First-principles data

Compound; Symmetry; Case; Method; Theoretical band gap [eV]
Ba7SrO8; P-6m2; -; DFT (LDA); 2.33
cubic AlNbO₄ (aluminum niobate); F4̄3m, #216; -; hybrid DFT (HSE06); 6.62
tetragonal CoHfMoTi; P4mm, #99; -; PBEsol+DMFT; 0.00
tetragonal AlCa₂NaS₄; I4̄2m, #121; -; DFT-PBEsol; 3.07
rhombohedral Al₂Ga₂N₅Sc; R3m, #160; under biaxial strain of +0.5% in the (0001) plane; HSE12; 4.18
orthorhombic AuCsF₄Rb₂; Imm2, #44; -; DFT (r2SCAN); 1.50
tetragonal O₂PbZr₂; I4/mmm, #139; -; r2SCAN+rVV10; 0.00
Zr2NbSb; Ama2; -; hybrid DFT (HSE06); 0.00